{"compound": "Ni3CuGe3Si", "space_group": "#6", "method": "r2SCAN+rVV10", "modulus of rigidity [GPa]": 49.7, "modulus of elasticity [GPa]": 133}
{"compound": "Ni2WAl", "space_group": "P-1", "method": "r²SCAN", "remark": "the magnetic order is undecided", "net spin moment [Bohr magnetons per atom]": 0.02}
{"compound": "FeIr", "space_group": "#129", "method": "r2SCAN with spin-orbit coupling, self-consistent", "MAE per unit volume K in r2SCAN with self-consistent spin-orbit coupling [MJ/m³]": 9.80, "magnetocrystalline anisotropy energy per magnetic site in r2SCAN with self-consistent spin-orbit coupling [meV]": 1.611}
{"compound": "BABF", "space_group": "#176", "method": "r²SCAN", "K_0 [GPa]": 79}
{"compound": "NaLi4Sc6Cr3O6(CO3)10", "space_group": "P-1", "method": "HSE06", "calculated E_g^dir [eV]": 4.53}
{"compound": "Nb3Ag5", "space_group": "C2/m", "method": "r²SCAN", "D_calc [g cm⁻³]": 9.62, "decomposition energy (negative if stable) [meV per atom]": 21, "energy of cohesion [eV atom⁻¹]": 4.18, "N(E_F) [per eV per atom]": 0.69}
{"compound": "CaLa3NiPd11", "space_group": "Fmm2", "method": "r²SCAN", "net spin moment [Bohr magnetons per atom]": 0.00}
{"compound": "Ni3NbO6", "space_group": "#60", "method": "r2SCAN+U", "calculated E_g^dir [eV]": 0.90}
{"compound": "SrHfSnS5", "space_group": "#36", "method": "r²SCAN", "formation energy [eV atom⁻¹]": -1.44}
{"compound": "Fe8Al", "space_group": "#148", "method": "r²SCAN", "K_0 [GPa]": 164}
{"compound": "LaLu2N3", "space_group": "#164", "method": "r²SCAN", "atomic volume [Å3/atom]": 14.9}
{"compound": "Zr6CO8Se2", "space_group": "#164", "method": "HSE06", "calculated E_g^dir [eV]": 1.54, "calculated energy gap including spin-orbit interaction [eV]": 1.21}